According to AM05, AlGa$_{2}$In$_{2}$N$_{5}$ [C222$_{1}$, no. 20] (-0.5% axial strain in the [010] direction) has a mean electron effective mass of 0.11 m_e. According to SCAN, ordered Mg$_{0.5}$Zn$_{0.5}$Te [P$\bar{4}$m2, no. 115] ((110)-plane biaxial strain: +0.8%) has a mean electron effective mass of 0.14 m_e. At the PW91 level, rock-salt LiCl [Fm-3m] (at 12 GPa) shows a mean electron effective mass of 0.28 m_e. According to PBE+D3(BJ), W4S3Se5 [Cm] (-0.75% biaxial strain in the (100) plane) (remark: doubtful) has a mean electron effective mass of 0.46 m_e. According to mBJ, AlScLa$_{2}$Se$_{6}$ [P4/mmm, no. 123] (remark: doubtful) has a mean electron effective mass of 4.83 m_e. At the r²SCAN level, Ga$_{4}$TeSe$_{2}$S [P3m1, no. 156] shows a mean electron effective mass of 0.15 m_e. At the vdW-DF-C09 level, cubic BaTiO3 [Pm-3m] shows a mean electron effective mass of 0.56 m_e. Measurements on BaTiO3 (P4mm) find an electron mass of 6.5 m_e (n-type). At the GGA-PBEsol level, MgZn5S3Se3 [P3m1] shows a mean electron effective mass of 0.14 m_e. According to PBE+D3(BJ), ordered GaSe$_{0.875}$S$_{0.125}$ [P3m1, no. 156] has a mean electron effective mass of 0.13 m_e. According to LDA, ordered In$_{0.5}$Ga$_{0.5}$S [P$\bar{6}$m2, no. 187] (with the lattice vectors of InGaSe$_{2}$) has a mean electron effective mass of 0.14 m_e. According to r²SCAN, Y$_{2}$SiGeO$_{7}$ [Cm, no. 8] (-2% axial strain in the [010] direction) has a mean electron effective mass of 0.49 m_e. According to GGA-PBE, InRbClBr [P4mm, no. 99] has a mean electron effective mass of 0.32 m_e. According to GLLB-SC, wurtzite AlP [P6$_{3}$mc, no. 186] (with the lattice vectors of GaP) has a mean electron effective mass of 0.33 m_e. According to LDA, Ti$_{2}$CaSrO$_{6}$ [I$\bar{4}$2m, no. 121] (+1.6% (001) biaxial strain, out-of-plane dimension fixed) (remark: doubtful) has a mean electron effective mass of 0.78 m_e. According to GGA-PBEsol, ordered Ge$_{0.25}$Si$_{0.75}$C [P3m1, no. 156] (+0.75% axial strain in the [0001] direction) has a mean electron effective mass of 0.35 m_e. According to LDA, Ta$_{2}$Zn$_{4}$O$_{9}$ [P$\bar{3}$c1, no. 165] has a mean electron effective mass of 0.51 m_e.